Ba₂CdH₆O₆ (P2₁/c) by r2SCAN → H 1s electron count per atom (filled states) 0.3, DOS-weighted average of E − E_VBM over occupied H 1s states -4.96 eV
Al₂S₂Se₂Zn (C2) by r2SCAN → Zn 3d electron count per atom (filled states) 10, DOS-weighted average of E − E_VBM over occupied Zn 3d states -6.20 eV, Al 3p electron count per atom (filled states) 1.6, Se 4p electron count per atom (filled states) 4.7, DOS-weighted average of E − E_VBM over occupied Se 4p states -2.08 eV, S 3p electron count per atom (filled states) 4.9
Ba2MgPt3Ge4 (P-4m2) by r2SCAN → Ba 5p electron count per atom (filled states) 6.0, mean energy of the filled barium 5p states measured from the Fermi level -13.06 eV, Pt 5d electron count per atom (filled states) 9.1, mean energy of the filled platinum 5d states measured from the Fermi level -3.36 eV, Ge 4s electron count per atom (filled states) 1.6, mean energy of the filled germanium 4s states measured from the Fermi level -8.47 eV
Sn₁₁Y₅ (Immm) by r2SCAN → Y 4d electron count per atom (filled states) 2.3, mean energy of the filled yttrium 4d states measured from the Fermi level -2.23 eV, Sn 5s electron count per atom (filled states) 1.4, mean energy of the filled tin 5s states measured from the Fermi level -7.21 eV, Sn 5p electron count per atom (filled states) 2.6, mean energy of the filled tin 5p states measured from the Fermi level -2.75 eV
C₁₀H₆OS₂ (P2₁2₁2₁) by r2SCAN+rVV10 → S 3p electron count per atom (filled states) 3.8, DOS-weighted average of E − E_VBM over occupied S 3p states -3.90 eV
B₄MoTi₃ (Pm) by r2SCAN → Ti 3d electron count per atom (filled states) 2.8, mean energy of the filled titanium 3d states measured from the Fermi level -1.96 eV, Mo 4d electron count per atom (filled states) 5.1, mean energy of the filled molybdenum 4d states measured from the Fermi level -2.76 eV, B 2p electron count per atom (filled states) 2.6, mean energy of the filled boron 2p states measured from the Fermi level -3.75 eV
CuInPd₄ (C2/m) by r2SCAN → Pd 4d electron count per atom (filled states) 9.4, mean energy of the filled palladium 4d states measured from the Fermi level -2.58 eV, Cu 3d electron count per atom (filled states) 9.8, mean energy of the filled copper 3d states measured from the Fermi level -2.29 eV, In 5s electron count per atom (filled states) 1.1, mean energy of the filled indium 5s states measured from the Fermi level -6.56 eV
AlCa₂Pt₂ (C2/c) by r2SCAN → Pt 5d electron count per atom (filled states) 9.3, mean energy of the filled platinum 5d states measured from the Fermi level -3.46 eV, Al 3p electron count per atom (filled states) 2.6, mean energy of the filled aluminum 3p states measured from the Fermi level -2.90 eV